DFT results

| Crystal | Case | Theory | Remark | Result |
|---|---|---|---|---|
| baddeleyite-type HfO2 | nitrogen–tin defect pair (N_O–Sn_Hf), charge +2, spin 1/2, on the O site with 3 Hf at a mean 2.08 Å, about C1 symmetry, nucleus: O with 3 Hf at 2.05 to 2.15 Å, 2.6 Å from the atom with the most spin | HSE06 | - | isotropic ¹⁷O hyperfine constant A_iso -6.15 MHz; anisotropic ¹⁷O hyperfine coupling constant b (A∥ = a + 2b) -5.43 MHz; integrated spin magnetization in the atom's Voronoi volume 0.032 electrons; Ns↑ − Ns↓ in the atom's PAW sphere 0.001 electrons; p-projected spin magnetization within the atom's PAW sphere 0.026 electrons |
| α-cristobalite SiO2(101) surface with 2.4 OSi(CH3)3 and 2.4 OH groups per nm² | C atom (in a molecule with no bond to the surface; bonded to 3 H and N; one of 4 alike) of intact adsorbed Zr(NEtMe)4, areal coverage of 0.61 per square nanometer | r2SCAN+rVV10 | one of several forms of this termination | distance from C to its nearest bonded H neighbour 1.09 angstrom; distance from C to its farthest bonded H neighbor 1.10 angstrom; d_C-N 1.44 angstrom; height above the topmost non-hydrogen atom of the adsorbate-free surface 3.2 angstrom |